Simulation summary

As measured, BaO (Fm-3m) has a formation enthalpy of -548 kJ/mol (298.15 K). With LDA, we obtain for CsCl-type BaO [No. 221] (remark: doubtful: it includes the strain energy of another functional's geometry) an energy of formation of -2.52 eV per atom.

Calculations on monoclinic ordered PtRuGe0.5Si1.5 [No. 6] with MACE-MPA-0 (machine-learned potential) yield a bulk modulus of 176 GPa.

Calculations on La5N4As [Immm] with SevenNet-0 (machine-learned potential) yield an energy of formation of -1.32 eV per atom.

Calculations on Pb4Ge3Sn [Amm2] (at 1 GPa) with PBEsol yield a density of states within about 0.2 eV of the Fermi level of 0.220 states/eV per atom.